Simulation summary

H-covered Ge(111), neutral S atom on Ge's site, 1.25 nm² cell | r2SCAN+rVV10 (remark: includes a rearrangement of the surface) | mean S–host bond length d_avg at a site in the second atomic layer: 2.36 Å | average S–host bond length for S in the third atomic layer: 2.37 Å | ⟨d(S–host)⟩, layer 4: 2.37 Å